Simulation summary

We ran TASK on a Si vacancy near the interface of SiO2 on Si0.5Ge0.5(001) strained to Si (7.9 Å into the Si0.5Ge0.5 from interface 1, at a site bonded to 2 Ge + 2 Si) (remark: one site in one model; one charge is only metastable; the defect moves or rebonds away from this site; the same calculation in HSE06 missed its lab check) and found that its transition level above valence band of Si0.5Ge0.5 (-2/-3) is 0.97 eV. When gaseous Hf(OMe)4(SMe2) (name: (dimethyl sulfide)tetramethoxohafnium) is calculated with binary-encounter-Bethe (BEB) theory on G0W0 levels//ωB97X-D3(BJ) (remark: not checked against measurements), the total electron-impact ionization cross section at 70 eV is 35.1 Å², the total electron-impact ionization cross section at 100 eV is 34.5 Å², the total electron-impact ionization cross section at 200 eV is 27.7 Å², the total electron-impact ionization cross section at 500 eV is 16.5 Å² and the total electron-impact ionization cross section at 1000 eV is 10.0 Å². We ran DFT (PBEsol) on P_Co at the Σ3 (112)[1-10] STGB in fluorite-structured CoSi2 (solute concentration at the boundary of 1 atom/1.04 nm²) (remark: not checked against measurements; a lower, rearranged form isn't counted; the fracture surfaces are metastable) and found that its Rice-Wang change in the work of separation per solute atom (negative if embrittling) (solute at its most stable site on either fracture surface) is -1.97 eV. When an O atom (bonded to 1 In and 2 Ga; 3.98 Å from the defect) at an O vacancy holding one H (charge -1; as H on metal; the missing O was bonded to 2 In and 2 Ga; nearest metals In at 1.8 Å, Ga at 2.0 Å, In at 2.1 Å, Ga at 2.5 Å and Ga at 3.7 Å) in amorphous In-Ga-O with In:Ga = 1:2 is calculated with LAK on r²SCAN geometries (remark: such values missed their lab check; a learned potential made the glass; metals trap two of the electrons, and in HSE06 such forms are almost never as stable as charge +1), the quadrupole coupling C_Q of ¹⁷O is 4.69 MHz. We ran RPBE//r²SCAN+rVV10 on the etch step (*N)(*O)2Si(NH2) + HF(g) + H2O(g) → (*N)(*O)2SiF + H2O(g) + NH3(g) (HF replacing NH2, with H2O as the proton's relay) on amorphous Si2N2O with 1.7 NH2, 3.4 OH and 3.4 NH per nm² (at the Si that starts bonded to O at 1.63, O at 1.64, N at 1.71 and N at 1.72 Å, whose 1.71 Å bond breaks, 1.18 nm² cell) (remark: not checked against measurements; one patch of a glass that a learned potential made; one site of one small amorphous model; the surface is metastable, as it has a lower form) and found that its co-adsorption energy of both molecules before reaction (negative if bound) is -0.91 eV. We ran r²SCAN-D4//ωB97X-D3(BJ) on the reactant complex of the gas-phase protolysis TaBr5 + CH3CH(CH3)OH → Ta(CH3CH(CH3)O)Br4 + HBr (singlet) (remark: not checked against measurements) and found that its enthalpy at 298 K relative to the separated reactants is -88.4 kJ/mol. We ran DD-PBE0 on r²SCAN geometries on interstitial Hf in amorphous HfO2 (EF = Eg/2 above the VBM) (remark: not checked against measurements; a learned potential made the glass) and found that its most stable charge state is 4 e. We ran a collision-limit estimate on r²SCAN-D4//PBE0-D3(BJ) on the gas-phase reaction AlMeCl2(NHMe2) → AlMeCl2 + HNMe2 (remark: not checked against measurements) and found that its log10 of an upper bound on the high-pressure rate constant in s⁻¹ (200 °C) is 2.0, its log10 of an upper bound on the high-pressure rate constant in s⁻¹ (300 °C) is 5.0 and its log10 of an upper bound on the high-pressure rate constant in s⁻¹ (400 °C) is 7.0. We ran DFT (PBEsol) on zinc blende Al0.67Sc0.33N with As on 4.17% of the anion sites (stress-free, one quasi-random Al32Sc16N46As2 cell) (remark: not checked against measurements) and found that its lattice constant a is 4.581 Å. When B on C's site next to Mg on C's site in C (space group Fd-3m) (charge -1, C3v symmetry, local vibrational mode: the only one, 2-fold degenerate) is calculated with PBEsol at r²SCAN's lattice, the harmonic wavenumber is 1386 cm-1. We ran PBE0-D3(BJ)/SMD//B3LYP-D4 on the aqueous cleavage of the Ge-Si bond of GeH3-SiH3 (a cluster model of SiGe) by NH2O⁻ (3 further explicit waters, etchant at 1 mol/L, direct path with no adduct) (remark: this method missed its lab check; the change with temperature is unreliable; ωB97M-V's barriers for Ge and SiGe are far above those from measured etch rates) and found that its log10 of the Eyring rate per bond in s⁻¹ (80 °C, 1 mol/L of etchant) is -6.5. We ran binary-encounter-Bethe (BEB) theory on Hartree-Fock orbitals with an ωB97M-V threshold on gaseous CrCp(CO)2(NO) (name: dicarbonyl(cyclopentadienyl)(nitrosyl)chromium) (remark: not checked against measurements; its ionization threshold is unsure) and found that its electron-impact ionization rate coefficient (Maxwellian electrons, kT = 2 eV) is 7.1e-16 m³/s, its electron-impact ionization rate coefficient (Maxwellian electrons, kT = 3 eV) is 4.5e-15 m³/s, its electron-impact ionization rate coefficient (Maxwellian electrons, kT = 5 eV) is 2.6e-14 m³/s and its electron-impact ionization rate coefficient (Maxwellian electrons, kT = 10 eV) is 1.3e-13 m³/s. We ran DFT (r2SCAN) on an extra Sb atom in amorphous TaB2 (relaxed from the largest voids, mean over sites) (remark: a learned potential made the glass) and found that its Bader charge of Sb (at the easiest hop's saddle) is -0.07 e, its Bader volume of Sb (at the easiest hop's saddle) is 19.3 Å³, its magnetic moment of Sb (at the easiest hop's saddle) is 0 μB and its distance from Sb to its nearest atom (at the easiest hop's saddle) is 2.24 Å. When a scandium dopant on a boron site next to a boron vacancy in BN (boron nitride) (space group F-43m) (lowest-energy structure on the migration pathway) is calculated with hybrid DFT (HSE06) (remark: not checked against measurements), the lowest principal value of the elastic dipole (positive if it expands the crystal) (charge -3, Fermi level at the valence band top) is 20.3 eV, the middle principal value of the elastic dipole (positive if it expands the crystal) (charge -3, Fermi level at the valence band top) is 45.1 eV and the highest principal value of the elastic dipole (positive if it expands the crystal) (charge -3, Fermi level at the valence band top) is 54.5 eV. We ran PBEsol on r²SCAN geometries on an iron dopant on a carbon site in Ti2CN (space group I4_1/amd) (ordered phase of the alloy) (remark: not checked against measurements) and found that its solution energy (against bulk Fe and diamond) is 4.93 eV. We ran r²SCAN+rVV10//rev-vdW-DF2 on Ni(CO)3 adsorbed on Si-terminated NiSi2(111) precovered with 15.6 Si per nm² (1.15 nm² cell) (remark: the same calculation in rev-vdW-DF2 missed its lab check on clean surfaces) and found that its formation energy (against Ni(s), CH4(g), H2O(g) and H2(g)) is 6.11 eV. When a Ga atom (with a share of the trapped electrons; neighbours O at 1.89, 1.91 and 2.00 Å; nearest metal Ga at 2.46 Å; 2.48 Å from the defect) at interstitial H (charge -1; as a hydroxyl; nearest metals Ga at 2.5 Å, Ga at 2.6 Å, Ga at 3.1 Å, Ga at 3.1 Å and Ga at 3.2 Å) in a-Ga2O3 is calculated with HSE06 on r²SCAN geometries (remark: such values missed their lab check; a learned potential made the glass; metals trap two of the electrons; includes a lasting rearrangement of the glass), the quadrupole coupling C_Q of ⁷¹Ga is 31.8 MHz and the field-gradient asymmetry η is 0.52. We ran TASK on W on Ga's site near the interface of amorphous Al2O3 on β-Ga2O3(-201) (0.3 Å into β-Ga2O3 from interface 1) (remark: one site in one model; one charge is only metastable) and found that its transition level above valence band of β-Ga2O3 (+1/0) is 4.28 eV. We ran HSE06-D3(BJ)//r²SCAN+rVV10 on the etch step (*Si)2(*SiH)Si(NH2) + HBr(g) → (*Si)2(*SiH)SiBr + NH3(g) (HBr replacing NH2) on Si(100)-(2×1) surface with one NH2 and one H per dimer (all NH2 on the same side of the dimer row) (cell area 1.18 nm²) (remark: r2SCAN+rVV10 missed its lab check on barriers; a higher saddle may lie on the way; a lower path may exist; the saddle covers only a later part of the step; the saddle covers only part of the step) and found that its reverse barrier (from the adsorbed products) is 0.49 eV. When an ordered monolayer of the carboxylic acid C19H38O2 (R-COOH → RCOO* + ½ H2, R = octadecyl) on bare WC(0001), ending in W (packing density 3.9 molecules/nm², 2 per supercell) is calculated with BEEF-vdW on rev-vdW-DF2 geometries (remark: not checked against measurements), the work function of the uncoated surface is 5.11 eV. When a Zn atom (bonded to 4 O; 3.68 Å from the defect) at interstitial H (charge -1; as H on metal; nearest metals Ga at 1.5 Å, Zn at 2.1 Å, Ga at 2.7 Å, Zn at 2.9 Å and Ga at 3.1 Å) in amorphous Ga-Zn-O with Ga:Zn = 1:1 is calculated with DFT (r2SCAN) (remark: not checked against measurements; a learned potential made the glass; usually not the lowest form at this charge; includes a lasting rearrangement of the glass; without the cell's charged background, about 0.2 eV higher per unit of positive charge; with the core hole its sign may differ), the initial-state Zn 1s binding-energy shift (relative to its element's mean in the defect-free film) is 0.16 eV and the initial-state Zn 1s binding-energy shift (relative to the same atom without the defect) is 0.03 eV. When the band of the Hf-O stretch of O bonded to three Hf (mixed with the antisymmetric Hf-O stretch of OH bonded to two Hf; antisymmetric Hf-O stretch of O bonded to three Hf; the higher in wavenumber of 2 such; one mode per cell) at the reacting site after the step O-H* + O-HfCl3* → (O)2HfCl2* + HCl (earlier: HfCl4 binds at O-H and loses Cl as HCl; one surface proton had also moved) on hydroxylated monoclinic HfO2(001), with 7.6 bridging OH per nm² (1.1 nm² cell) is calculated with r²SCAN+rVV10 (remark: not checked against measurements; the product may have lower forms; less sure, as it couples to atoms that were held), the infrared intensity (per cell, field normal to the surface) is 6.1 km/mol. When the Si-terminated C49-TiSi2(021) surface with one Si atom 0.3 Å below it replaced by Ag (b the longest axis and a the shortest) is calculated with rev-vdW-DF2 (remark: the real surface would probably be partly covered by its own adatoms), the height of Ag above the clean surface's top atoms is -0.02 Å, the displacement of Ag from the lattice site is 0.48 Å, the distance from Ag to the nearest Si is 2.76 Å, the distance from Ag to the nearest Ti is 2.76 Å, the Bader charge of Ag is -0.26 e and the largest displacement of a host atom is 0.17 Å. When an O atom (bonded to 1 Ga and 2 Zn; 3.15 Å from the defect) at interstitial H (charge -1; as a hydroxyl; nearest metals Ga at 2.5 Å, Zn at 2.6 Å, Zn at 2.7 Å, Zn at 2.8 Å and Ga at 2.8 Å) in amorphous Ga-Zn oxide (Ga:Zn = 1:2) is calculated with HSE06 on r²SCAN geometries (remark: such values missed their lab check; a learned potential made the glass; metals trap two of the electrons, and in HSE06 such forms are almost never as stable as charge +1), the quadrupole coupling C_Q of ¹⁷O is 4.52 MHz. When a C atom (bonded to 3 H and N, and to Ru of the surface; one of 2 alike) of intact adsorbed Ta(NMe2)5 on bare Ru(0001) (coverage 0.99 per nm²) is calculated with RPBE ΔSCF on r²SCAN+rVV10 geometries (remark: not checked against measurements; at best metastable, as a reacted form is lower), the core-level C 1s binding-energy shift (relative to C bonded to 3 H and N in gaseous Ta(NMe2)5, after adding the adsorbate-free surface's work function) is -0.61 eV. We ran TASK on In_Si near the a-SiO2/a-InGaZnO4 interface (model 2) (at a depth of 3.0 Å in amorphous SiO2 from interface 1, 4-fold coordinated by O) (remark: one site in one model; one charge is only metastable; involves a charge at which the stack's own anions bond to each other; the same calculation in HSE06 missed its lab check) and found that its transition level above valence band of amorphous InGaZnO4 (+1/0) is -0.14 eV and its transition level above valence band of amorphous InGaZnO4 (+1/-1) is -0.10 eV. When a CdCl2-on-ZrSe2 parallel bilayer in the intermediate stacking midway between AbC AbC and AbC BcA (bottom-up stacking notation, uppercase anions, strained into a commensurate 1×1 cell) is calculated with rev-vdW-DF2 (remark: not checked against measurements; sensitive to the choice of valence shells), the energy relative to AbC AbC stacking is 18.66 meV per unit cell and the interlayer spacing between the facing atomic planes is 3.166 Å. We ran DFT (PBEsol) on the band of the Si-O stretch of OH bonded to Si (mixed with the bend of OH bonded to Si; motion of the slab's own bonds; 9 modes per cell) at the reacting site before the step O-H* + Si(nPr)(OMe)3 → O-Si(nPr)(OMe)2* + MeOH on hydroxylated (101) face of α-cristobalite SiO2 with 4.9 OH nm⁻² present as single silanols (1.6 nm² surface cell) (remark: not checked against measurements) and found that its infrared intensity (per cell, field normal to the surface) is 600 km/mol. We ran HSE06 on r²SCAN+rVV10 geometries on perovskite SrZrO3 with 1 In for Zr and 1 Ta for Zr in 8 formula units (lowest arrangement found, stress-free, space group P-1) (remark: not checked against measurements) and found that its calculated band gap is 4.65 eV. When HCl-induced In–O bond scission in In(OH)2(H2O)-OSi(OH)3 (a cluster representing indium silicate) in water (3 additional explicit water molecules, 1 M preassociated etchant, incoming ligand binds to the metal first) is calculated with LC-ωPBE-D3(BJ)/SMD//B3LYP-D4 (remark: this method missed its lab check; includes the metal's uptake of water; the metal may hold too few waters; forms with a further bridge, which can be much lower, were left out), the Gibbs energy of the product complex relative to the separated reactants (25 °C) is -76.8 kJ/mol. When a native carbon interstitial in zinc-blende carborundum (3C polytype, charge 0, D2d symmetry, local vibrational mode: the highest of 2, mainly a stretch of C-C) is calculated with HSE06 at r²SCAN's lattice (remark: the ground state's spin is unsure), the harmonic wavenumber is 1454 cm-1. We ran HSE06 ΔSCF on r²SCAN+rVV10 geometries on a C atom (in C6H15O3Ti; bonded to 3 H and C; one of 3 alike) of the adsorbed product of the step O-H* + Ti(OEt)4 → O-Ti(OEt)3* + EtOH on TiO2(001) (anatase, hydroxylated, terminal OH at 4.7 nm⁻²) (θ = 0.78 nm⁻²) (remark: not checked against measurements; the real surface's full reconstruction is left out; the product may have lower forms) and found that its core-level C 1s binding-energy shift (relative to C bonded to 3 H and C in gaseous Ti(OEt)4) is -0.13 eV.